Computed values

Q: What does PBE0-D3(BJ) give for gaseous CuCl(NH3)?
A: The μ is 8.77 D, the HOMO energy, E_HOMO is -6.65 eV, the calculated HOMO–LUMO gap is 5.34 eV, the zero-point vibrational energy is 105.1 kJ/mol, the molar entropy under standard conditions of pressure, 298 K is 292 J/(mol K) and the harmonic ν̃ of the most intense IR band is 1233 cm⁻¹.

Task: estimate the PBE0-D3(BJ) result for gaseous [Al(NMe2)3]2.
Answer: μ 0.88 D, HOMO energy, E_HOMO -5.54 eV, calculated HOMO–LUMO gap 5.21 eV, zero-point vibrational energy 1307.5 kJ/mol, molar entropy under standard conditions of pressure, 298 K 765 J/(mol K) and harmonic ν̃ of the most intense IR band 2952 cm⁻¹

Task: estimate the ωB97M-V without VV10//ωB97X-D3(BJ) result for gaseous SiEtF (name: ethylfluorosilicon).
Answer: dipole moment μ 1.66 D

Q: What does PBE0-D3(BJ) give for gaseous Al(SMe)3?
A: The μ is 0.01 D, the HOMO energy, E_HOMO is -6.98 eV, the calculated HOMO–LUMO gap is 6.33 eV, the zero-point vibrational energy is 310.5 kJ/mol, the molar entropy under standard conditions of pressure, 298 K is 460 J/(mol K) and the harmonic ν̃ of the most intense IR band is 575 cm⁻¹.